{"compound": "K₂Na₂TiTe₄", "space_group": "C222", "system": "+1% isotropic strain within the (100) plane", "method": "DFT (r2SCAN)", "remark": "without LO-TO splitting", "ω_max(Γ) [cm⁻¹]": 288}
{"compound": "LiTlGeF₆", "space_group": "P312", "method": "DFT (PBEsol)", "remark": "without LO-TO splitting", "ω_max(Γ) [cm⁻¹]": 579}